DFT results

Q: What does r2SCAN+rVV10 give for the reaction C5H13O2Si* + H* → C3H8 + C2H6O2Si* at a full inhibitor layer of trimethoxy(propyl)silane (bound by Si(nPr)(OMe)3 + H* → SiC5H13O2* + CH4O; 1.8 per nm²) on TiN(111) capped by 1 ML O in the next-layer N positions, with one in three O bearing H (1.62 nm² periodic slab model) (remark: this method missed its lab check on layers' densities and losses; a higher saddle may lie on the way)?
A: The activation energy is 1.90 eV.